a-Si<sub>3</sub>N<sub>4</sub> with 4.3 F/nm² and 4.3 NH/nm², inhibitor layer of (dimethylamino)trimethylsilane (bound by SiMe3(NMe2) → SiC3H9* + C2H6N*, opening a bond of the surface), A = 1.16 nm² per cell by HSE06-D3(BJ)//r2SCAN+rVV10 (remark: r2SCAN+rVV10 missed its lab check on layers' densities and losses; another form might fill its gaps; one patch of a glass that a learned potential made; the slab has a lower form; this layer may not form) → differential reaction energy per molecule between coverages of 0 and 0.9 nm⁻² -0.87 eV, differential reaction energy per molecule between coverages of 0.9 and 1.7 nm⁻² 1.36 eV
hydroxylated α-cristobalite SiO<sub>2</sub>(101) (single silanols, 4.9 OH/nm²), Al atom (bonded to F and 2 C, and to O of the surface) of intact adsorbed AlMe2F, adsorbate coverage of 0.61 per nm² by r2SCAN on r2SCAN+rVV10 geometries → atoms-in-molecules (AIM) charge on Al in the ground state 2.36 e, final-state partial charge on Al from Bader analysis, including the charge of the core hole 2.57 e, increase in the adsorbate's Bader electron population with the core hole (an overestimate of the charge transfer) 0.13